- PdCo<sub>3</sub>C (No. 221): MACE-MPA-0 (machine-learned potential) atomic volume 11 Å³ per atom
- BiAg<sub>5</sub>Ba<sub>2</sub>Se<sub>5</sub>S (No. 8): DFT (r2SCAN) atomic volume 26 Å³ per atom
- Cd<sub>2</sub>HgTeSe<sub>2</sub> (No. 8): PET-OMat-S (machine-learned potential) atomic volume 32 Å³ per atom
- CdCu<sub>2</sub>SiSTe<sub>3</sub> (No. 8): hybrid DFT (HSE06) atomic volume 26 Å³ per atom